Calculated properties

ordered Rb0.5K2.5As(11-20) surface in P3m1, t_film = 5.8 Å
functional: GW (G₀W₀@r2SCAN)
calculated band gap E_g: 0.68 eV